Computed values

Within DFT (r2SCAN), Nb3Al2C (P4132) (r2SCAN structure) is found to have a G/A (ballistic) across (001) of 0.221 ×10¹⁵ S/m², a G/A (ballistic) across (110) of 0.211 ×10¹⁵ S/m² and a G/A (ballistic) across (111) of 0.211 ×10¹⁵ S/m².

Within DFT (PBEsol), BaAl2Ge2 (I4/mmm) (r2SCAN structure) is found to have a G/A (ballistic) across (001) of 0.168 ×10¹⁵ S/m², a G/A (ballistic) across (100) of 0.199 ×10¹⁵ S/m², a G/A (ballistic) across (110) of 0.199 ×10¹⁵ S/m², a G/A (ballistic) across (101) of 0.200 ×10¹⁵ S/m² and a G/A (ballistic) across (111) of 0.201 ×10¹⁵ S/m².

Within DFT (PBEsol), PPt5Zn (P4/mmm, no. 123) (r2SCAN-relaxed structure) is found to have a G/A (ballistic) across (001) of 0.485 ×10¹⁵ S/m², a G/A (ballistic) across (100) of 0.497 ×10¹⁵ S/m², a G/A (ballistic) across (110) of 0.502 ×10¹⁵ S/m², a G/A (ballistic) across (101) of 0.507 ×10¹⁵ S/m² and a G/A (ballistic) across (111) of 0.511 ×10¹⁵ S/m².

CaPt2Ge2 (P4/nmm) (r2SCAN structure) was studied in hybrid DFT (HSE06), where its G/A (ballistic) across (001) equals 0.215 ×10¹⁵ S/m², its G/A (ballistic) across (100) equals 0.664 ×10¹⁵ S/m², its G/A (ballistic) across (110) equals 0.664 ×10¹⁵ S/m², its G/A (ballistic) across (101) equals 0.629 ×10¹⁵ S/m² and its G/A (ballistic) across (111) equals 0.645 ×10¹⁵ S/m².

CsCl-type MgRh (r2SCAN-relaxed structure) was studied in r²SCAN + spin-orbit coupling, where its G/A (ballistic) across (001) equals 0.955 ×10¹⁵ S/m², its G/A (ballistic) across (110) equals 0.960 ×10¹⁵ S/m² and its G/A (ballistic) across (111) equals 0.992 ×10¹⁵ S/m².

Al2NiSc (Cmcm, no. 63) (geometry optimized at the r²SCAN level, axis convention a < c < b) was studied in DFT (r2SCAN), where its G/A (ballistic) across (001) equals 0.349 ×10¹⁵ S/m², its G/A (ballistic) across (100) equals 0.553 ×10¹⁵ S/m², its G/A (ballistic) across (010) equals 0.415 ×10¹⁵ S/m², its G/A (ballistic) across (110) equals 0.559 ×10¹⁵ S/m², its G/A (ballistic) across (101) equals 0.506 ×10¹⁵ S/m² and its G/A (ballistic) across (011) equals 0.406 ×10¹⁵ S/m².

Within DFT (r2SCAN), BiLa2N (P4/nmm, no. 129) (r2SCAN-relaxed structure) (remark: without dispersion, so weakly bound layers or chains may lie too far apart; its Fermi surface is small, so slight doping could change this greatly; it has a gap, or nearly one, in some functional, so may be no metal) is found to have a G/A (ballistic) across (001) of 0.0157 ×10¹⁵ S/m², a G/A (ballistic) across (100) of 0.0154 ×10¹⁵ S/m², a G/A (ballistic) across (110) of 0.0168 ×10¹⁵ S/m², a G/A (ballistic) across (101) of 0.0176 ×10¹⁵ S/m² and a G/A (ballistic) across (111) of 0.0182 ×10¹⁵ S/m².

Ti2AlC MAX phase (P63/mmc) (r2SCAN structure) was studied in DFT (PBEsol), where its G/A (ballistic) across (0001) equals 0.180 ×10¹⁵ S/m², its G/A (ballistic) across (10-10) equals 0.535 ×10¹⁵ S/m², its G/A (ballistic) across (11-20) equals 0.509 ×10¹⁵ S/m² and its G/A (ballistic) across (10-11) equals 0.530 ×10¹⁵ S/m².

Within r²SCAN + spin-orbit coupling, Ca4Ge3Ni4 (Cmcm, no. 63) (structure optimized with r2SCAN, axes chosen so that c > b > a) is found to have a G/A (ballistic) across (111) of 0.475 ×10¹⁵ S/m².

Within r²SCAN + spin-orbit coupling, Al5Mo (P6_322, no. 182) (r2SCAN-relaxed structure) is found to have a G/A (ballistic) across (0001) of 0.275 ×10¹⁵ S/m², a G/A (ballistic) across (10-10) of 0.307 ×10¹⁵ S/m², a G/A (ballistic) across (11-20) of 0.312 ×10¹⁵ S/m² and a G/A (ballistic) across (10-11) of 0.295 ×10¹⁵ S/m².

Within DFT (PBEsol), B2V3 (P4/mbm, no. 127) (remark: not checked against measurements) is found to have a G/A (ballistic) across (001) of 0.723 ×10¹⁵ S/m², a G/A (ballistic) across (100) of 0.524 ×10¹⁵ S/m², a G/A (ballistic) across (110) of 0.509 ×10¹⁵ S/m², a G/A (ballistic) across (101) of 0.662 ×10¹⁵ S/m², a G/A (ballistic) across (111) of 0.625 ×10¹⁵ S/m² and a ballistic conductance per area, mean over all planes of 0.573 ×10¹⁵ S/m².

Within LAK, Al2Ge2Sr3 (Immm, no. 71) (structure optimized with r2SCAN, axes chosen so that c > b > a) is found to have a G/A (ballistic) across (001) of 0.0426 ×10¹⁵ S/m², a G/A (ballistic) across (100) of 0.225 ×10¹⁵ S/m², a G/A (ballistic) across (010) of 0.182 ×10¹⁵ S/m², a G/A (ballistic) across (110) of 0.218 ×10¹⁵ S/m², a G/A (ballistic) across (101) of 0.220 ×10¹⁵ S/m² and a G/A (ballistic) across (011) of 0.177 ×10¹⁵ S/m².